According to r²SCAN+rVV10, orthorhombic SrGa4Se7 (Pmn21, orthorhombic) has a maximum directional lattice thermal conductivity at 300 K from the Boltzmann transport equation with r2SCAN of 1.21 W/(m·K). At the r²SCAN+rVV10 level, Hf3SiO8 (P-43m) shows a crystal density of 9.26 g/cm3, an energy above the lowest-energy combination of other phases of 59 meV per atom and an E_coh of 7.60 eV per atom. According to HSE, orthorhombic CaTi2SnO6 (Pmn21, orthorhombic) has a magnetic moment per atom of 0.00 Bohr magnetons per atom. According to Boltzmann equation in r²SCAN+U, orthorhombic YMoO3 (Pnma, orthorhombic) (remark: without scattering by spins) has a ratio of maximum to minimum directional lattice thermal conductivity at 300 K from the Boltzmann transport equation with r2SCAN+U of 1.35, a lattice thermal conductivity along the least conductive direction at 300 K (BTE, r2SCAN+U) of 1.67 W/(m·K), a Tr(κ_ph)/3 at 300 K from the phonon Boltzmann equation at the r2SCAN+U level of 1.99 W/(m·K) and an orientationally averaged lattice contribution to the thermal conductivity for a crystallite size of 20 nm at 300 K (DFT+U, r2SCAN functional) of 1.57 W/(m·K). At the Eliashberg theory (on r²SCAN's linear response, with PBEsol's spin-orbit correction) level, Sc3In2Te6 (C2/m) shows an electronic heat capacity coefficient calculated with r2SCAN, after any correction for spin-orbit interaction of 7.93 mJ/(mol K²), an anisotropic Eliashberg T_c (r2SCAN, with any spin-orbit correction) of 0.0 K, a λ_e-ph of 0.35, a superconducting critical temperature T_c from the isotropic Eliashberg equations of 0.0 K, a λ_ep⟨(ħω)²⟩ in r²SCAN, including any correction for spin–orbit coupling of 57 meV² and a logarithmic moment ω_log of the Eliashberg spectral function at the r2SCAN level, after any spin-orbit correction of 9.0 meV. According to r²SCAN, stannite-type Cu2CoSnS4 has a magnetic moment per atom of 0.00 Bohr magnetons per atom. At the HSEsol level, monoclinic LiInSn2Se6 (Cc, monoclinic) shows an ε_s of 9.2. At the derived from displacements and Berry phases for the dielectric response (r²SCAN+U) level, orthorhombic SrV3O7 (Pmmn, orthorhombic) shows a lowest polar phonon frequency of 97 cm⁻¹. At the HSE06, with r²SCAN's spin-orbit correction level, MgCd2Se3 (Imm2) shows a calculated absorber energy bandgap (E_g) in the photodiode of 2.06 eV. At the r²SCAN, at 300 K with vibrations level, tetragonal AgZn2AlTe4 (I-42m, tetragonal) shows a vibrationally corrected r²SCAN volume at 300 K of 29.90 Å³/atom. At the r²SCAN level, monoclinic Rh2InGe (P21/c, monoclinic) shows a phonon-limited resistivity along the most conductive direction at 300 K of 19.54 uOhm cm. At the r²SCAN level, rhombohedral Dy9Al5S21 (R3, rhombohedral) (remark: 4f moments left out) shows a magnetic moment per atom of 0.00 Bohr magnetons per atom. At the HSE level, Rb2Ce2S5 (Cmce) shows a calculated electronic band gap of 1.46 eV. At the G0W0 with spin-orbit coupling level, CsLaZnTe3 (Cmcm) shows a calculated electronic band gap of 2.55 eV. Experimentally, it has a band gap of 2.12 eV (orthorhombic, approximate). At the r²SCAN level, monoclinic SrLaMnNbO6 (Pc, monoclinic) shows a magnetic moment per atom of 0.00 Bohr magnetons per atom. At the strained cells' levels (r²SCAN, without spin-orbit coupling) level, tetragonal CaAg2SnS4 (P-42m, tetragonal) shows a conduction-band deformation potential of 2.6 eV.